Computed values

At the r2SCAN meta-GGA level, Cl_O point defect in a-Al<sub>2</sub>O<sub>3</sub> sandwiched by Ru(0001) contacts (in a-Al<sub>2</sub>O<sub>3</sub>, 8.4 Å from the outermost atomic plane of the electrode at interface 1, coordinated by 3 Al, 10.5×10¹³ cm⁻²) (remark: one site in one model; includes another atom's leaving its site) shows a charge state of the defect when the electrode sets the Fermi level of 1 e, a Bader charge transfer from defect to electrode, in electrons gained by the electrode of 0.38, a Bader charge on Cl of -0.86 e and a shortest bond length of the Cl atom, to Al of 2.250 Å.
According to r2SCAN meta-GGA, Ru on Hf's site in a stack of amorphous HfO2 between Ru(0001) electrodes (in a-HfO<sub>2</sub>, 8.5 Å from the outermost atomic plane of the electrode at interface 1, coordinated by 7 O, 10.5×10¹³ cm⁻²) (remark: one site in one model) has a charge state of the defect when the electrode sets the Fermi level of -1 e, a Bader charge transfer from defect to electrode, in electrons gained by the electrode of -0.38, a Bader charge on Ru of 1.50 e and a shortest bond length of the Ru atom, to O of 2.000 Å.